{"compound": "clean W(110)", "system": "reaction W(CO)6 → W(CO)5* + CO* at a full inhibitor layer of butanethiol (bound by BuSH → C4H9S* + ½ H2; 6.1 per nm²), less one molecule per cell,, 1.48 nm² cell", "method": "r2SCAN+rVV10", "remark": "not checked against measurements; a structure isn't fully relaxed; the reference layer relaxed to a lower form; the top may be a constrained point on the way into the layer; the true top may be higher", "transition-state energy (relative to the separated reactants) [eV]": 1.92, "shift of the transition-state energy by the inhibitor (inhibited less uninhibited surface, each at its best site) [eV]": 7.35}
{"compound": "amorphous HfO2 surface with an OH density of 6.7 nm⁻²", "system": "reaction O-H* + HfCl4 → O-HfCl3* + HCl at a full inhibitor layer of phenylphosphonic acid (bound by PhPO3H2 + OH* → PC6H5O3* + H* + H2O; 3.3 per nm²), less one molecule per cell,, 1.19 nm² cell", "method": "ωB97M-V//r2SCAN+rVV10", "remark": "not checked against measurements; from a constrained structure, not a true saddle; one patch of a glass that a learned potential made; the true top may be higher", "transition-state energy (relative to the separated reactants) [eV]": -0.42, "activation barrier (from the adsorbed state) [eV]": 1.38, "shift of the transition-state energy by the inhibitor (inhibited less uninhibited surface, each at its best site) [eV]": 1.18}
{"compound": "clean Ru(0001)", "system": "reaction TiBr4 → TiBr4* (between the inhibitors) at a full inhibitor layer of (dimethylamino)trimethylsilane (bound by SiMe3(NMe2) → SiC5H14N* + ½ H2; 1.9 per nm²), 1.57 nm² cell", "method": "optB88-vdW//r2SCAN+rVV10", "remark": "not checked against measurements; the inhibitors move aside, over an unknown barrier; the top may be a constrained point on the way into the layer", "transition-state energy (relative to the separated reactants) [eV]": -0.81}
{"compound": "bare (100) face of TiN", "system": "reaction [C4H9S]* + ZrCp(NMe2)3 → NMe2* + [C4H9S]Zr(C5H5)(NMe2)2 (ZrCp(NMe2)3 = (cyclopentadienyl)tris(dimethylamido)zirconium) at a full inhibitor layer of butanethiol (bound by BuSH → C4H9S* + ½ H2; 5.6 per nm²), less one molecule per cell,, 1.78 nm² cell", "method": "r2SCAN+rVV10", "remark": "not checked against measurements; from a constrained structure, not a true saddle; the reference layer relaxed to a lower form", "transition-state energy (relative to the separated reactants) [eV]": 3.84}